{"compound": "Ni3Ge", "space_group": "P63/mmc", "system": "neutral Ni-on-Ge antisite, 24-atom cell", "method": "PBEsol", "remark": "doubtful", "net μ_spin per cell [Bohr magnetons]": 1.382}
{"compound": "HfGeO4", "space_group": "C2/c", "system": "bismuth atom occupying a hafnium lattice site (Bi_Hf), 1 out of 4", "method": "r²SCAN", "net μ_spin per cell [Bohr magnetons]": 0.957, "largest atomic spin magnetic moment [Bohr magnetons]": 0.193}